Simulation summary

According to HSE06-D3(BJ)//r²SCAN+rVV10, the reaction C4H12NOSi* + H2 → C4H13NOSi + H* at a full inhibitor layer of bis(dimethylamino)dimethylsilane (bound by SiMe2(NMe2)2 + H* → SiC4H12N* + C2H7N; 2.3 per nm²) on monoclinic ZrO2(-111), hydroxylated (4.5 bridging OH per nm²) (1.33 nm² surface unit cell) (remark: r2SCAN+rVV10 missed its lab check on layers' densities and losses) has a reaction energy (from the separated reactants to the adsorbed products) of 1.44 eV.

At the rev-vdW-DF2 level, dissociation of adsorbed TaCl4 into TaCl3* and Cl* on Al-terminated Al3Ta(110) (remark: this method puts whole depositions too far uphill; the program warned about an electronic state) shows a reaction energy (each species adsorbed separately) of 0.11 eV.

At the r²SCAN+rVV10 level, the band of the bend of H bonded to Ge and Si (mixed with the bend of GeH bonded to two Si; the lower in wavenumber of 2 such; one mode per cell) at the reacting site after the step H* + H* → H2(g) (with both atoms from the first of two neighbouring top atoms that aren't dimerised (SiH-H and GeH-H); each site atom also has an outer H) on H-covered Si(001)-2×1 (2.4 nm² cell) (remark: the product may have lower forms) shows a share of the named motion in the band of 73 %.

According to RPBE//rev-vdW-DF2, Si2H6 adsorbed on the (111) face of NiSi terminated by both nickel and silicon and already bearing 2.6 silicon adatoms per square nanometer (1.16 nm² surface supercell) (remark: the same calculation in rev-vdW-DF2 missed its lab check on clean surfaces) has an adsorption energy (negative if bound) of 0.23 eV.